Computed values

Calculations on ordered Ti0.5Zr1.5Pd [P4mm] with DFT-r2SCAN yield a theoretical band gap of 0.00 eV.
Calculations on an InZnRbAs2(100) slab [C2/m] (20.2 Å thick layer) with HISS yield a theoretical band gap of 1.16 eV.
Calculations on W5NbTa2 [I4/mmm] with r2SCAN+SOC yield a theoretical band gap of 0.00 eV.
Calculations on a BiAg2BaAs(100) slab [P4/nmm] (7.0 Å thick layer) with DFT-HSE06 yield a theoretical band gap of 0.00 eV.
With DFT-HSE06, we obtain for the (010) surface of PdAuBi4 [P21/c] (3.4 Å film) a theoretical band gap of 0.00 eV.
Calculations on a (001) film of ScZr2Fe (about 8 Å thick (on the ordered crystal's own axes), with Ru for the outermost Fe) with DFT-HSE06 yield a theoretical band gap of 0.00 eV.
Calculations on Cd2Zn4S2Te3Se [Cm] with r2SCANh yield a theoretical band gap of 1.65 eV.
With DFT-PBEsol, we obtain for a (11-20) surface slab of ZnTaTiC (~9 Å thick, indexed on the ordered crystal's axes) a theoretical band gap of 0.00 eV.
Calculations on the (11-20) surface of NaRhS2 [P-3m1] (10.8 Å film) with HSE12s yield a theoretical band gap of 1.39 eV.
With HISS, we obtain for SnTaZrTe6 [P1] a theoretical band gap of 0.00 eV.
With rVV10, we obtain for ordered Zr0.5Ti0.5Se2 [C2/m] a theoretical band gap of 0.00 eV.
With HISS, we obtain for the (100) surface of La3Ni7Cu2 [C2/m] (12.3 Å film) a theoretical band gap of 0.00 eV.